| Crystal | Symmetry | System | Theory | Remark | Result |
|---|---|---|---|---|---|
| rhombohedral BaTiO3 | R3m | Fe substituting for Ti, 1 in 7 | PBE | doubtful | substitutional energy 6.58 eV |
| ScGeBi3Te7 | P3m1 | - | HSE06 | - | theoretical maximum bandgap in the neighbourhood of the Fermi energy 1.197 eV; theoretical energy gap between occupied and unoccupied states 1.197 eV |